Within MACE-MPA-0 (machine-learned potential), Hf5Fe4Au in P4/mmm (remark: without LO-TO splitting) is found to have a maximum zone-center phonon frequency (no LO-TO splitting) of 231 cm⁻¹.
CaCe2O4 in Fd-3m was studied in MACE-MPA-0+D3(BJ) (machine-learned potential) (remark: without LO-TO splitting), where its maximum zone-center phonon frequency (no LO-TO splitting) equals 392 cm⁻¹.
AgIn6Sb in P4/mmm was studied in MACE-MPA-0 (machine-learned potential) (remark: doubtful: it relaxed to a cell whose proportions differ from the given one's by over 8%; without LO-TO splitting), where its maximum zone-center phonon frequency (no LO-TO splitting) equals 104 cm⁻¹.
Co4Pt5Cu in P4/mmm was studied in DFT (PBEsol) (remark: without LO-TO splitting), where its maximum zone-center phonon frequency (no LO-TO splitting) equals 268 cm⁻¹.
Within PET-OMat-S (machine-learned potential), BaGdS2 in R-3m (remark: without LO-TO splitting) is found to have a maximum zone-center phonon frequency (no LO-TO splitting) of 256 cm⁻¹.
Zr6CuTe2 in P-62m was studied in PET-MAD-S 1.6 (machine-learned potential) (remark: without LO-TO splitting), where its maximum zone-center phonon frequency (no LO-TO splitting) equals 224 cm⁻¹.
Within PET-OMat-S (machine-learned potential), Ir2Pb5 in C2/c (remark: without LO-TO splitting) is found to have a maximum zone-center phonon frequency (no LO-TO splitting) of 134 cm⁻¹.
Co4RhVS8 in R3m was studied in PET-OMat-S (machine-learned potential) (remark: without LO-TO splitting), where its maximum zone-center phonon frequency (no LO-TO splitting) equals 511 cm⁻¹.
MgMnSi in P4/nmm was studied in PET-OMat-S (machine-learned potential) (remark: without LO-TO splitting), where its maximum zone-center phonon frequency (no LO-TO splitting) equals 365 cm⁻¹.
Ba2TiSnS6 in P4mm was studied in SevenNet-0 (machine-learned potential) (remark: doubtful: it relaxed to a cell whose proportions differ from the given one's by over 8%; without LO-TO splitting), where its maximum zone-center phonon frequency (no LO-TO splitting) equals 430 cm⁻¹.
Within PET-OMat-S (machine-learned potential), Rh4NiPtAl6 in P4/mmm (remark: without LO-TO splitting) is found to have a maximum zone-center phonon frequency (no LO-TO splitting) of 384 cm⁻¹.
Cd2Au2AsSb in P3m1 was studied in MACE-MPA-0 (machine-learned potential) (remark: without LO-TO splitting), where its maximum zone-center phonon frequency (no LO-TO splitting) equals 106 cm⁻¹.